Simulation summary

At the DFT-r2SCAN level, orthorhombic Ba₃Ga₄Al₄ intermetallic (Immm) shows a Ba 5p orbital occupancy per atom of 5.9, a Ba 5p-band center vs. EF (occupied states) of -13.50 eV, a Ga 4s orbital occupancy per atom of 1.2, a Ga 4s-band center vs. EF (occupied states) of -6.35 eV, a Ga 4p orbital occupancy per atom of 2.6 and a Ga 4p-band center vs. EF (occupied states) of -2.22 eV.
At the DFT-r2SCAN level, ScPtGaAl (Amm2) shows a volume of 17.1 Å3/atom.